DFT results

[HISS] oxygen vacancy with added NH near the interface of orthorhombic Hf0.5Zr0.5O2(100) on amorphous SiO2, 0.3 Å into the orthorhombic Hf0.5Zr0.5O2 from interface 1 (remark: one site in one model; the passivant doesn't stay bonded at the defect; the defect moves or rebonds away from this site; includes a wider rearrangement of the stack; its depth differs with its charge; the same calculation in HSE06 missed its lab check): transition level above valence band of orthorhombic Hf0.5Zr0.5O2 (+5/+4) = 1.85 eV, transition level above valence band of orthorhombic Hf0.5Zr0.5O2 (+4/0) = 2.43 eV